Task: estimate the r²SCAN result for Fe₂MnPd [Fm-3m, cubic].
Answer: density of states within about 0.2 eV of the Fermi level 0.887 states/eV per atom, mean Fermi velocity 3.164 10⁵ m/s, spin polarisation near the Fermi level -67.66 % and largest spin moment on one atom 3.545 μB